| Crystal | Symmetry | Case | Theory | Result | experiment |
|---|---|---|---|---|---|
| Be$_2$Nb$_2$O$_7$ | #2 | - | r2SCAN meta-GGA | volumetric mass density 4.56 g/cm3; energy above the lowest-energy combination of other phases 34 meV atom⁻¹; cohesive energy (E$_{coh}$) 6.56 eV/atom | - |
| Zn3Ru8Te19 | Pmn21 | - | r2SCAN+rVV10 | volumetric mass density 8.03 g/cm3; energy above the lowest-energy combination of other phases 38 meV atom⁻¹; cohesive energy (E$_{coh}$) 3.94 eV/atom | - |
| Ca2Cu3O5 | Cmmm | - | r2SCAN+U | volumetric mass density 4.94 g/cm3; energy above the lowest-energy combination of other phases 29 meV atom⁻¹ | - |
| Na$_5$Ca$_2$LaN$_2$ | #8 | - | vdW-DF-cx | volumetric mass density 2.08 g/cm3; energy above the lowest-energy combination of other phases 12 meV atom⁻¹; density of states at the Fermi level 0.33 per eV per atom | - |
| Fe2TiO5 | Pbcn | - | r2SCAN+U | volumetric mass density 4.70 g/cm3 | Fe2TiO5 (pseudobrookite, Cmcm): density 4.39 g/cm³ (calculated from unit cell, X-ray) |
| TiRhBi | #216 | - | r2SCAN meta-GGA | volumetric mass density 9.88 g/cm3; energy above the lowest-energy combination of other phases -60 meV atom⁻¹; cohesive energy (E$_{coh}$) 4.74 eV/atom | - |
| Nb$_5$B$_4$N$_2$ | #71 | - | r2SCAN meta-GGA | volumetric mass density 7.68 g/cm3; energy above the lowest-energy combination of other phases 21 meV atom⁻¹; cohesive energy (E$_{coh}$) 7.06 eV/atom; density of states at the Fermi level 0.21 per eV per atom | - |
| HfZrN2 | I41/amd | - | r2SCAN meta-GGA | volumetric mass density 10.45 g/cm3; energy above the lowest-energy combination of other phases 57 meV atom⁻¹; cohesive energy (E$_{coh}$) 7.32 eV/atom; density of states at the Fermi level 0.31 per eV per atom | - |
| ScGa$_3$S$_6$ | #144 | - | r2SCAN meta-GGA | volumetric mass density 3.24 g/cm3; energy above the lowest-energy combination of other phases 64 meV atom⁻¹; cohesive energy (E$_{coh}$) 4.12 eV/atom | - |
| TlHoTe$_2$ | #166 | - | r2SCAN+rVV10 | volumetric mass density 7.66 g/cm3; energy above the lowest-energy combination of other phases -53 meV atom⁻¹ | density 7.48 g/cm³ (α-NaFeO2 type, X-ray density) |
| SrLaC$_4$ | #141 | - | r2SCAN meta-GGA | volumetric mass density 4.28 g/cm3; cohesive energy (E$_{coh}$) 6.25 eV/atom; density of states at the Fermi level 0.17 per eV per atom | - |
| CuCd$_2$AlTe$_4$ | #121 | - | r2SCAN meta-GGA | volumetric mass density 5.52 g/cm3; energy above the lowest-energy combination of other phases 15 meV atom⁻¹; cohesive energy (E$_{coh}$) 2.82 eV/atom | - |
| HfTaSi | #139 | - | r2SCAN meta-GGA | volumetric mass density 12.11 g/cm3; cohesive energy (E$_{coh}$) 7.03 eV/atom; density of states at the Fermi level 0.384 per eV per atom | - |
| Cr2MoCN2 | P63mc | - | r2SCAN meta-GGA | volumetric mass density 7.09 g/cm3; cohesive energy (E$_{coh}$) 5.49 eV/atom; density of states at the Fermi level 0.104 per eV per atom | - |
| Os2TaGa | Fm-3m | - | DFT (PBEsol) | volumetric mass density 17.77 g/cm3; energy above the lowest-energy combination of other phases -62 meV atom⁻¹; density of states at the Fermi level 0.06 per eV per atom | - |
| Nb$_3$Sb$_2$Te$_5$ | #217 | no spin | r2SCAN+rVV10 | volumetric mass density 8.06 g/cm3; cohesive energy (E$_{coh}$) 4.34 eV/atom | - |
| zirconium diselenide | #166 | - | rev-vdW-DF2 | volumetric mass density 5.30 g/cm3; energy above the lowest-energy combination of other phases 13 meV atom⁻¹ | ZrSe2 (hexagonal, P-3m1): density 5.48 g/cm³ |
| Ag4NiCo2MnO8 | P312 | - | r2SCAN+U | volumetric mass density 7.26 g/cm3; energy above the lowest-energy combination of other phases 3 meV atom⁻¹ | - |
| CdZnSbAs | #14 | - | r2SCAN meta-GGA | volumetric mass density 6.43 g/cm3; energy above the lowest-energy combination of other phases 51 meV atom⁻¹; cohesive energy (E$_{coh}$) 2.10 eV/atom | - |
| Al2WSiON4 | P3m1 | - | r2SCAN meta-GGA | volumetric mass density 5.92 g/cm3; energy above the lowest-energy combination of other phases 63 meV atom⁻¹; cohesive energy (E$_{coh}$) 6.18 eV/atom | - |
| Ca$_2$SnSiO$_4$IBr | #2 | - | r2SCAN+rVV10 | volumetric mass density 3.94 g/cm3; energy above the lowest-energy combination of other phases 31 meV atom⁻¹; cohesive energy (E$_{coh}$) 5.26 eV/atom | - |
| Ag2MgSiS4 | Pmn21 | - | r2SCAN meta-GGA | volumetric mass density 3.80 g/cm3; energy above the lowest-energy combination of other phases 11 meV atom⁻¹; cohesive energy (E$_{coh}$) 3.77 eV/atom | - |
| YGaC$_3$ | #191 | - | r2SCAN meta-GGA | volumetric mass density 4.82 g/cm3; energy above the lowest-energy combination of other phases 49 meV atom⁻¹; cohesive energy (E$_{coh}$) 6.27 eV/atom; density of states at the Fermi level 0.13 per eV per atom | - |
| SrLa$_2$C$_6$ | #4 | - | r2SCAN meta-GGA | volumetric mass density 4.79 g/cm3; energy above the lowest-energy combination of other phases 11 meV atom⁻¹; cohesive energy (E$_{coh}$) 6.46 eV/atom | - |
| bismuth(III) oxide | #15 | - | r2SCAN+rVV10 | volumetric mass density 8.96 g/cm3; energy above the lowest-energy combination of other phases 24 meV atom⁻¹; cohesive energy (E$_{coh}$) 4.05 eV/atom | Bi2O3 (P21/c): cohesive energy 1735.6 kJ/mol, or 3.5977 eV per atom (298.15 K, enthalpy of atomisation at 298 K); Bi2O3 (α (bismite), P21/c): density 9.371 g/cm³ (298 K, X-ray density) |
| Na$_2$ScIn$_3$Te$_6$ | #164 | - | r2SCAN+rVV10 | volumetric mass density 5.68 g/cm3; energy above the lowest-energy combination of other phases 20 meV atom⁻¹; cohesive energy (E$_{coh}$) 3.29 eV/atom; density of states at the Fermi level 0.15 per eV per atom | - |
| SrCu$_2$Si$_2$ | #139 | - | r2SCAN meta-GGA | volumetric mass density 5.22 g/cm3; energy above the lowest-energy combination of other phases 16 meV atom⁻¹; cohesive energy (E$_{coh}$) 4.16 eV/atom; density of states at the Fermi level 0.31 per eV per atom | - |
| sodium peroxide | #194 | - | rev-vdW-DF2 | volumetric mass density 2.58 g/cm3; energy above the lowest-energy combination of other phases 11 meV atom⁻¹ | Na2O2 (hexagonal, P-62m): density 2.6 g/cm³ |
| La5Mg2N6 | P63/mmc | - | r2SCAN meta-GGA | volumetric mass density 6.24 g/cm3; energy above the lowest-energy combination of other phases 34 meV atom⁻¹; cohesive energy (E$_{coh}$) 5.31 eV/atom; density of states at the Fermi level 0.20 per eV per atom | - |
| AuScO$_2$ | #166 | - | r2SCAN+rVV10 | volumetric mass density 8.33 g/cm3; cohesive energy (E$_{coh}$) 5.89 eV/atom | - |
| CdZnSb$_3$As | #76 | - | r2SCAN meta-GGA | volumetric mass density 5.45 g/cm3; energy above the lowest-energy combination of other phases 27 meV atom⁻¹; cohesive energy (E$_{coh}$) 2.26 eV/atom | - |
| RbCuO | #139 | - | r2SCAN+U | volumetric mass density 4.20 g/cm3; energy above the lowest-energy combination of other phases -57 meV atom⁻¹ | - |